PBEsol gives Li₈VO₆ (space group R3̄, rhombohedral) (+2.25% biaxial strain in the (0001) plane) (remark: doubtful: the average over energy may be far from the value at the Fermi level itself, and can even change the other way) a density of states N(E) averaged over approximately EF ± 0.4 eV of 0.242 states/eV per atom.
PBEsol predicts that Fe5Co2Pt2Mn (space group P4/mmm) has a formation enthalpy of -0.03 eV atom⁻¹.
SevenNet-0 (machine-learned potential) gives ordered Sr₀.₅Ca₀.₅CoO₂ (space group I4/mmm, tetragonal) an atomic volume of 13.1 Å^3/atom.
PET-OMat-S (machine-learned potential) predicts that Ti₃C₂Si MAX phase (-0.5% uniaxial strain along [1-100]) has a total energy per atom referenced to zero strain of 0.270 meV atom⁻¹ and a σ_uniaxial (tensile > 0) of -1.450 GPa.
PBE predicts that ordered Ga₀.₅Al₀.₅P₀.₅Sb₀.₅ (space group R3m, rhombohedral) has a formation enthalpy of -0.28 eV atom⁻¹.
PBEsol predicts that ordered PbHf₀.₅Zr₀.₅O₃ (space group P4/mmm, tetragonal) has a min. optical phonon freq. at Γ (imag. as negative) of -123.8 cm-1 and a mean high-frequency relative permittivity of 6.835.
r2SCAN gives CoAgAl₂ (space group P4mm, tetragonal) a density of states N(E) averaged over approximately EF ± 0.2 eV of 0.342 states/eV per atom, a mean Fermi velocity ⟨vF⟩ of 5.306 10⁵ m/s, a spin polarization near the Fermi level of -13.21 % and a maximum local spin moment of 1.149 Bohr magnetons.
PBEsol predicts that GaAl₅As₆ (space group Pmm2, orthorhombic) (+2% uniaxial strain along [010]) has an electron effective mass m* of 0.32 m₀.
LDA gives Pb₇GeO₈ (space group Cm, monoclinic) (on the lattice of Sn7GeO8) an electron effective mass m* of 0.37 m₀.
PBE predicts that γ-CuBr (+2% biaxial strain in the (111) plane, other dimensions held) has a min. optical phonon freq. at Γ (imag. as negative) of 102.6 cm-1.
PBEsol predicts that WO₃ (space group Pm3̄m, cubic) (-1% biaxial strain in the (001) plane) (remark: doubtful) has a hole effective mass (harmonic mean over directions) of 1.662 m₀.
PBE+D3(BJ) predicts that Cu2PBr (space group P-6m2) (at 2 GPa) has a density of states N(E) averaged over approximately EF ± 0.4 eV of 0.346 states/eV per atom.